DFT results

Task: estimate the RPBE result for a Sc<sub>5</sub>Hg<sub>2</sub>B<sub>8</sub>(0001) slab (space group P-3m1, #164).
Answer: DFT-RPBE adsorption energy E<sub>ad</sub> of molecularly adsorbed O<sub>2</sub> -0.12 eV

Q: What does RPBE give for a PdAs<sub>2</sub>(100) slab (space group Pa-3, #205)?
A: The DFT-RPBE adsorption energy E<sub>ad</sub> of molecularly adsorbed O<sub>2</sub> is -0.11 eV.

Task: estimate the RPBE result for the (0001) surface of Sc2Hf8Sn2N9 (space group R-3m).
Answer: DFT-RPBE adsorption energy E<sub>ad</sub> of molecularly adsorbed O<sub>2</sub> -0.20 eV

Q: What does RPBE give for a KCu<sub>2</sub>O<sub>2</sub>(001) slab (space group I4<sub>1</sub>/amd, #141)?
A: The DFT-RPBE adsorption energy E<sub>ad</sub> of molecularly adsorbed O<sub>2</sub> is -0.14 eV.